Calculated properties

Crystal & Case & Functional & Remark & Result \\
\hline
the reaction RuF* → Ru* + F* on Ru(0001) & - & rev-vdW-DF2 & this method missed its lab check & forward activation barrier from the adsorbed reactant 1.11 eV \\
carbon-depositing step CCC* → C2* + C* on silicon-terminated Mo3Si(110) & - & r2SCAN+rVV10//rev-vdW-DF2 & the same calculation in rev-vdW-DF2 missed its lab check & forward activation barrier from the adsorbed reactant 1.30 eV \\
reaction HfCp(NH)* → HfCpN* + H* on Hf/N-terminated HfN(100) & - & rev-vdW-DF2 & this method missed its lab check; the program warned about an electronic state; the barrier may be too low, as DFT didn't follow the whole path & forward activation barrier from the adsorbed reactant 1.02 eV \\
dissociation step *Al(C2H5)2Cl → *Al(C2H5)Cl + *C2H5 on the (111) facet of Al3Sc terminated by both Al and Sc & - & optB88-vdW//rev-vdW-DF2 & the same calculation in rev-vdW-DF2 missed its lab check & forward activation barrier from the adsorbed reactant 0.56 eV; TS energy vs. gas-phase reactant -1.20 eV \\
elementary step NC(O)O* + * → CO2* + N* on Cu(111) & - & optB88-vdW//rev-vdW-DF2 & the same calculation in rev-vdW-DF2 missed its lab check & forward activation barrier from the adsorbed reactant 0.49 eV \\
surface reaction OSiO* → SiO* + O* on the Ni-terminated δ-Ni2Si(100) surface (axes b < a < c) & - & rev-vdW-DF2 & this method missed its lab check & forward activation barrier from the adsorbed reactant 0.66 eV \\
reaction Mo(PhEt)* → Mo* + PhEt* on Mo(110) precovered with 8.0 O per nm² & 1.12 nm² cell, PhEt: ethylbenzene & RPBE//rev-vdW-DF2 & only an estimate, as no saddle converged & forward activation barrier from the adsorbed reactant 1.52 eV \\
elementary step IrHF5* + * → IrF5* + H* on Ir(111) & - & r2SCAN+rVV10//rev-vdW-DF2 & the same calculation in rev-vdW-DF2 missed its lab check & forward activation barrier from the adsorbed reactant 0.07 eV \\